Calculated properties

When a free-standing (100) film of 6 cation layers cut from polar orthorhombic (Pca21) Hf0.5Zr0.5O2 (polar axis c, Hf and Zr in alternate planes, with 1 HF taken up on each face per 26 Å² cell) is calculated with r2SCAN+rVV10 (remark: not checked against measurements), the mean d(M–F_2c) at the P⁻ surface is 2.11 Å, the average Bader charge of F bonded to 2 cations at the negative polar face is -0.75 e, the mean d(M–O_2c) at the P⁻ surface is 1.99 Å, the average Bader charge of O bonded to 2 cations at the negative polar face is -1.22 e, the mean d(M–O_3c) at the P⁻ surface is 2.13 Å and the average Bader charge of O bonded to 3 cations at the negative polar face is -1.34 e.